Simulation summary

InTiNbN$_{4}$ [No. 46] | r²SCAN | formation energy: -1.0 eV per atom
RbLiS [No. 129] | r²SCAN | ρ: 2.92 g/cm3 | energy above the lowest-energy combination of other phases: -29 meV atom⁻¹ | atomisation energy per atom: 3.15 eV per atom
RbTaB$_{6}$O$_{12}$ [No. 146] | r2SCAN+rVV10 | ρ: 3.46 g/cm3 | energy above the lowest-energy combination of other phases: 61 meV atom⁻¹ | atomisation energy per atom: 6.73 eV per atom
InSbBr6 [C2] | optB86b-vdW | cell volume per atom: 33 Å3/atom
SrTaO$_{3}$F [No. 36] | r²SCAN | cell volume per atom: 14 Å3/atom
M'-type LuTaO$_{4}$, temperature: 300 | Boltzmann equation in r2SCAN | lattice thermal conductivity (κ$_{xx}$ + κ$_{yy}$ + κ$_{zz}$)/3 at 300 K in r2SCAN: 4.8 W m⁻¹ K⁻¹ | minimum over directions of the lattice thermal conductivity κ$_{l}$ at 300 K from r2SCAN Boltzmann transport: 2.93 W m⁻¹ K⁻¹ | κ$_{L}$ anisotropy (max/min) at 300 K from the r²SCAN phonon BTE: 2.09 | mean relative spectral width of the phonon modes at 300 K from Boltzmann transport theory at the r²SCAN level: 2.3 % | ratio of coherence conductivity κ$_{c}$ to total lattice thermal conductivity κ$_{L}$ at 300 K (BTE with the r2SCAN functional): 7 %
LiIr [P-6m2] | r²SCAN | r2SCAN square-wire resistivity ρ (w = 8 nm, T = 300 K): 10.2 micro-ohm cm
TlSbP$_{2}$Se$_{6}$ [No. 7] | r2SCAN+rVV10 | formation energy: -0.2 eV per atom
LiBiTe2 [P-3m1] | rev-vdW-DF2 | energy above the lowest-energy combination of other phases: 8 meV atom⁻¹
BaGeSiH [No. 129] | r²SCAN | cell volume per atom: 21 Å3/atom
half-Heusler MgAuSn [No. 216] | phonons alone in PBEsol, at 300 K, with spin-orbit coupling | phonon-limited electrical resistivity at 300 K including spin-orbit coupling: 8.41 micro-ohm cm | electron λ$_{mfp}$ (300 K, with SOC): 15.6 nm
NiCuBe$_{3}$Zn [No. 160] | r²SCAN | magnetic moment: 0.0 μ_B/atom
Sc$_{2}$RhO$_{2}$ [No. 139] | r2SCAN+rVV10 | magnetic moment: 0.1 μ_B/atom
CaZn2O3 [Pmn21] | r²SCAN | hole effective mass in the heaviest direction: 4.889 mₑ | energy separation to the next band at the valence band maximum: 0.05 eV
Zr$_{2}$CN [No. 123] | r²SCAN | electrical resistivity due to phonon scattering at 300 K in the direction of highest conductivity, calculated with r²SCAN: 12.82 micro-ohm cm | ratio of the largest to the smallest principal resistivity calculated with r2SCAN: 1.19 | ρ$_{ph}$(77 K) from Ziman's formula with r2SCAN: 1.02 micro-ohm cm | temperature coefficient of the phonon-limited resistivity at 300 K: 0.47 % per K | Drude mean free time of electrons at 300 K from the r2SCAN functional: 8.9 fs | plasma energy ħω_p (r2SCAN): 6.18 eV
NaCa$_{2}$N [No. 194] | r²SCAN | magnetic moment: 0.0 μ_B/atom